DFT results

KMo2O2Cl7 (C2/c), (110) face, top layer O (out of OCl), then Cl (out of OCl) and Mo; r²SCAN+U+rVV10; specific surface energy 0.12 J m⁻²
Th2S3-type titanium sesquioxide, (101) face, top layer O, then O and TiO; r²SCAN+U; specific surface energy 1.46 J m⁻²
Ag2GeS3 (Cmc21), (010) surface, ending in Ag2S over Ge; DFT (r2SCAN); specific surface energy 0.28 J m⁻²
tin(IV) selenide (SnSe2) (R-3m), (01-18) face, top layer Se (out of SnSe2), then SnSe (out of SnSe2) and SnSe2; r²SCAN+rVV10; specific surface energy 0.36 J m⁻²
Ag4TeSe5 (I4/m), (001) face, top layer Ag4TeSe5, then Ag4TeSe5; DFT (r2SCAN); specific surface energy 0.33 J m⁻²
C2S (Ca2SiO4) (P21/c), (010) face, top layer Ca, then O, O, Ca and O; DFT (r2SCAN); specific surface energy 1.22 J m⁻²
LaPdGa intermetallic (Pnma), (100) face, top layer Pd, then Ga; DFT (r2SCAN); specific surface energy 1.23 J m⁻²
BaTeF6 (Fdd2), (110) face, top layer 2 F (out of 3 F), then half a layer of F, half a layer of Te, BaF, F, F, half a layer of F, F (out of 3 F) and 2 F; DFT (r2SCAN); specific surface energy 0.34 J m⁻²
LaCuNb2O7Br (P4/mmm), (001) face, top layer half a layer of CuBr, then O; DFT (r2SCAN); specific surface energy 0.43 J m⁻²
Mg3Ag4 intermetallic (I4/mmm), (101) face, top layer half a layer of Mg, then Mg and Ag; DFT (r2SCAN); specific surface energy 1.12 J m⁻²
Rh2MnSb (I4/mmm), (101) surface, ending in half a plane of Mn over Rh; DFT (r2SCAN); specific surface energy 1.53 J m⁻²
barium strontium gold arsenide BaSrAuAs (F-43m), (110) face, top layer BaSrAuAs, then BaSrAuAs; r²SCAN+rVV10; specific surface energy 0.72 J m⁻²
Sc5SiTe5 (C2/m), (010) face, top layer Sc5SiTe5, then Sc5SiTe5; r²SCAN+rVV10; specific surface energy 0.54 J m⁻²
K2MnP2S6 (P21/c), (011) face, top layer KS2, then K; r²SCAN+rVV10; specific surface energy 0.19 J m⁻²
La2Rh2Ga intermetallic (Cmce), (010) face, top layer La, then Rh; DFT (r2SCAN); specific surface energy 0.93 J m⁻²
Cu3Sn (I4/mmm), (001) surface, ending in half a plane of CuSn over 2 Cu; DFT (r2SCAN); specific surface energy 1.26 J m⁻²